The (211) facet of rhodium manganese silicide (Rh2MnSi) in Fm-3m was studied in r2SCAN+rVV10, where its WF equals 4.31 eV. Within r2SCAN+U, Mn3B7O13I in F-43c is found to have an energy gain of the lowest magnetic state found (collinear or noncollinear) over the trial's own order of 0.0 meV per magnetic atom, a stabilisation energy of non-collinear magnetic order at fixed crystal structure of 0.0 meV per magnetic atom, an E(lowest collinear) − E(noncollinear) of 0.0 meV per magnetic atom, an E(lowest coplanar or collinear) − E(noncoplanar) of 0.0 meV per magnetic atom, a stabilisation of the most favourable collinear or non-collinear magnetic structure with respect to FM of 16 meV per magnetic atom and a magnetisation with non-collinear order allowed of 0.00 T. Within r2SCAN+U, VAsO3 in Pnma is found to have a maximum spin polarization of the current over all directions of 0.00 %, a largest altermagnetic band splitting of 0.00 eV, an average altermagnetic spin splitting of 0.000 eV and an E(lowest non-altermagnetic order) − E(lowest altermagnetic order) of -13.8 meV per magnetic atom. Nb4Si in P4/nbm was studied in r2SCAN, where its average volume per atom equals 17.2 Å^3/atom. NiAgSbXeF11 in C2/c was studied in r2SCAN, where its magnetic moment per atom equals 0.00 Bohr magnetons per atom. Within r2SCAN, the (10-11) facet of ordered Na0.5Li0.5Sn in R-3m (remark: perhaps lowered by a distortion) is found to have a surface energy σ of 0.45 J/m2. Within HSE06, K2Ba3Nb2Re2O13 in I4/mmm is found to have a calculated band gap of 0.00 eV. Within r2SCAN, Co5Ga6 intermetallic in Immm is found to have a calculated density of 8.68 g/cm3, a formation energy with respect to competing phases of 11 meV/atom, a cohesive energy (E_coh) of 3.88 eV/atom and a density of states at the Fermi energy of 0.40 per eV per atom. Within r2SCAN, Zn3GeO5 in C2/m is found to have an E_f of -1.64 eV/atom. platinum gallium telluride (Pt2Ga2Te5) in P63/mmc was studied in r2SCAN+rVV10, where its average volume per atom equals 26.7 Å^3/atom. calcium lanthanum cobalt nitride (Ca7LaCo8N8) in P-4m2 (double counting: fixed, bands: r2scan, kelvin: 600) was studied in r2SCAN+DMFT at 600 K with a fixed double counting, paramagnetic, where its gap in the paramagnetic DMFT spectral function equals 0.0 eV and its largest screened local moment along one axis from paramagnetic DMFT equals 0.92 μ_B. tantalum nickel boride (TaNiB) in Pmmn was studied in r2SCAN+DMFT at 600 K with a fixed double counting, paramagnetic, where its gap in the paramagnetic DMFT spectral function equals 0.0 eV, its DMFT mass enhancement equals 1.11, its linear specific-heat coefficient γ (DMFT, per f.u.) equals 2.6 mJ/(mol K²), its largest equal-time local moment along one axis in DMFT equals 1.06 μ_B and its largest screened local moment along one axis from paramagnetic DMFT equals 0.04 μ_B.